Computed values

According to r²SCAN ΔSCF on r²SCAN+rVV10 geometries, a surface Hf atom (bonded to 6 O, and to O of the adsorbate; 1.4 Å below the adsorbate-free surface's top heavy atom; one of 2 alike) beside the adsorbed product of the step CCTBA → CO* + C11H10Co2O5* (CCTBA dissociates at its Co-C bond) on pristine (-111) facet of m-HfO2 (surface coverage 0.76 nm⁻²) (remark: its lab check passed, but had no case like this; its calibration, in a metal, may not carry over; the product may have lower forms; less sure for a transition metal in a compound) has a Hf 4f7/2 core-level binding energy (CLBE, from the surface's pre-adsorption vacuum level, aligned to one measured peak) of 21.70 eV.